Calculated properties

## hexagonal As2Ba3P [No. 189]
r2SCAN meta-GGA results
remark: signs depend on the cell's orientation
second-harmonic generation coefficient d11: -2.92 pm/V

## HgCd3Te4 [P-43m]
r2SCAN meta-GGA results
remark: signs depend on the cell's orientation
second-harmonic generation coefficient d14: 139 pm/V

## orthorhombic LiP5 [No. 33]
r2SCAN meta-GGA results
remark: signs depend on the cell's orientation
second-harmonic generation coefficient d33: 11.8 pm/V
second-harmonic generation coefficient d31: 0.73 pm/V
second-harmonic generation coefficient d32: 0.51 pm/V

## Ge3Si13 [P1]
r2SCAN meta-GGA results
remark: signs depend on the cell's orientation
second-harmonic generation coefficient d32: -0.07 pm/V
second-harmonic generation coefficient d12: 0.06 pm/V
second-harmonic generation coefficient d13: -0.02 pm/V
second-harmonic generation coefficient d11: -0.02 pm/V

## tetragonal AgBi2CuO2Se2 [No. 115]
r2SCAN meta-GGA results
remark: signs depend on the cell's orientation
second-harmonic generation coefficient d31: 13.6 pm/V

## tetragonal silver tetraiodomercurate [No. 82]
r2SCAN meta-GGA results
remark: signs depend on the cell's orientation
second-harmonic generation coefficient d14: 30.9 pm/V
second-harmonic generation coefficient d31: -5.29 pm/V

## orthorhombic AsBiCa2O6 [No. 36]
r2SCAN meta-GGA results
remark: signs depend on the cell's orientation
second-harmonic generation coefficient d33: 0.84 pm/V
second-harmonic generation coefficient d31: -0.72 pm/V
second-harmonic generation coefficient d32: -0.34 pm/V

## InAl3Te4 [P63mc]
r2SCAN meta-GGA results
remark: signs depend on the cell's orientation
second-harmonic generation coefficient d33: 12.0 pm/V
second-harmonic generation coefficient d31: -0.20 pm/V

## triclinic Au2BaGeS3Se [No. 1]
r2SCAN meta-GGA results
remark: signs depend on the cell's orientation
second-harmonic generation coefficient d13: 19.2 pm/V
second-harmonic generation coefficient d12: -14.2 pm/V
second-harmonic generation coefficient d16: -6.29 pm/V
second-harmonic generation coefficient d32: 5.83 pm/V
second-harmonic generation coefficient d22: 5.64 pm/V
second-harmonic generation coefficient d11: 4.72 pm/V

## monoclinic F7SiY [No. 4]
r2SCAN meta-GGA results
remark: signs depend on the cell's orientation
second-harmonic generation coefficient d22: -0.35 pm/V
second-harmonic generation coefficient d16: 0.11 pm/V
second-harmonic generation coefficient d14: 0.10 pm/V
second-harmonic generation coefficient d23: 0.05 pm/V

## Li8GeO6 [P63cm]
r2SCAN meta-GGA results
remark: signs depend on the cell's orientation
second-harmonic generation coefficient d31: 0.39 pm/V
second-harmonic generation coefficient d33: -0.17 pm/V

## KNdSiS4 [P21]
r2SCAN meta-GGA results
remark: signs depend on the cell's orientation
second-harmonic generation coefficient d22: 2.77 pm/V
second-harmonic generation coefficient d16: -1.79 pm/V
second-harmonic generation coefficient d23: -1.51 pm/V
second-harmonic generation coefficient d14: 0.51 pm/V

## rhombohedral In7Te10 [No. 155]
r2SCAN meta-GGA results
remark: signs depend on the cell's orientation
second-harmonic generation coefficient d11: 27.9 pm/V

## trigonal HfN2Zn [No. 156]
r2SCAN meta-GGA results
remark: signs depend on the cell's orientation
second-harmonic generation coefficient d22: -10.6 pm/V
second-harmonic generation coefficient d33: 4.51 pm/V
second-harmonic generation coefficient d31: 3.94 pm/V

## orthorhombic KB5O6(OH)4·2H2O [No. 41]
r2SCAN meta-GGA results
remark: signs depend on the cell's orientation
second-harmonic generation coefficient d33: -0.14 pm/V
second-harmonic generation coefficient d31: 0.06 pm/V
second-harmonic generation coefficient d32: 0.00 pm/V

## chalcopyrite BeGeP2
r2SCAN meta-GGA results
remark: signs depend on the cell's orientation
second-harmonic generation coefficient d14: 30.1 pm/V

## tetragonal As4CdGe2Mg [No. 82]
r2SCAN meta-GGA results
remark: signs depend on the cell's orientation
second-harmonic generation coefficient d14: 181 pm/V
second-harmonic generation coefficient d31: -3.77 pm/V

## triclinic As4FeSi4 [No. 1]
r2SCAN meta-GGA results
remark: signs depend on the cell's orientation
second-harmonic generation coefficient d32: -7.95 pm/V
second-harmonic generation coefficient d12: 6.87 pm/V
second-harmonic generation coefficient d31: -5.26 pm/V
second-harmonic generation coefficient d23: -4.01 pm/V

## orthorhombic AlCuSeTe [No. 24]
r2SCAN meta-GGA results
remark: signs depend on the cell's orientation
second-harmonic generation coefficient d14: 10.6 pm/V

## wurtzite beryllium telluride [No. 186]
r2SCAN meta-GGA results
remark: signs depend on the cell's orientation
second-harmonic generation coefficient d33: 14.9 pm/V
second-harmonic generation coefficient d31: -2.39 pm/V

## triclinic BaN4O4Si4Sr [No. 1]
r2SCAN meta-GGA results
remark: signs depend on the cell's orientation
second-harmonic generation coefficient d12: -0.33 pm/V
second-harmonic generation coefficient d32: 0.32 pm/V
second-harmonic generation coefficient d14: 0.03 pm/V
second-harmonic generation coefficient d11: -0.02 pm/V

## monoclinic BiNO5Sr [No. 8]
r2SCAN meta-GGA results
remark: signs depend on the cell's orientation
second-harmonic generation coefficient d11: -3.87 pm/V
second-harmonic generation coefficient d32: -2.43 pm/V
second-harmonic generation coefficient d12: -2.40 pm/V
second-harmonic generation coefficient d33: -0.56 pm/V
second-harmonic generation coefficient d31: -0.32 pm/V
second-harmonic generation coefficient d13: 0.25 pm/V

## tetragonal Se4SnZn2 [No. 121]
r2SCAN meta-GGA results
remark: signs depend on the cell's orientation
second-harmonic generation coefficient d14: -51.9 pm/V

## orthorhombic CuGaSSe [No. 24]
r2SCAN meta-GGA results
remark: signs depend on the cell's orientation
second-harmonic generation coefficient d14: 32.5 pm/V

## rhombohedral C9H6N12S4Zn4 [No. 160]
r2SCAN meta-GGA results
remark: signs depend on the cell's orientation
second-harmonic generation coefficient d33: 1.90 pm/V
second-harmonic generation coefficient d22: 1.49 pm/V
second-harmonic generation coefficient d31: -0.67 pm/V

## orthorhombic CuLaO3 [No. 40]
r2SCAN meta-GGA results
remark: signs depend on the cell's orientation
second-harmonic generation coefficient d31: -68.5 pm/V
second-harmonic generation coefficient d33: -37.3 pm/V
second-harmonic generation coefficient d32: -10.2 pm/V

## triclinic Ga2SSe3Zn [No. 1]
r2SCAN meta-GGA results
remark: signs depend on the cell's orientation
second-harmonic generation coefficient d16: 1.65 pm/V
second-harmonic generation coefficient d11: -1.00 pm/V
second-harmonic generation coefficient d33: -0.90 pm/V
second-harmonic generation coefficient d12: -0.38 pm/V

## rhombohedral thulium formate [No. 160]
r2SCAN meta-GGA results
remark: signs depend on the cell's orientation
second-harmonic generation coefficient d22: 1.88 pm/V
second-harmonic generation coefficient d33: -0.57 pm/V
second-harmonic generation coefficient d31: -0.31 pm/V

## hexagonal potassium diselenide [No. 189]
r2SCAN meta-GGA results
remark: signs depend on the cell's orientation
second-harmonic generation coefficient d11: -0.09 pm/V

## monoclinic Se4Te [No. 9]
r2SCAN meta-GGA results
remark: signs depend on the cell's orientation
second-harmonic generation coefficient d33: -568 pm/V
second-harmonic generation coefficient d13: 293 pm/V
second-harmonic generation coefficient d11: 115 pm/V
second-harmonic generation coefficient d12: 89.5 pm/V
second-harmonic generation coefficient d31: -55.9 pm/V
second-harmonic generation coefficient d32: -41.9 pm/V

## tetragonal Cu4HfSe4 [No. 121]
r2SCAN meta-GGA results
remark: signs depend on the cell's orientation
second-harmonic generation coefficient d14: -47.4 pm/V

## monoclinic Ba2N2O11Ti6 [No. 8]
r2SCAN meta-GGA results
remark: signs depend on the cell's orientation
second-harmonic generation coefficient d32: 5.50 pm/V
second-harmonic generation coefficient d11: 1.93 pm/V
second-harmonic generation coefficient d31: 1.51 pm/V
second-harmonic generation coefficient d33: 1.12 pm/V
second-harmonic generation coefficient d13: 0.70 pm/V
second-harmonic generation coefficient d12: 0.01 pm/V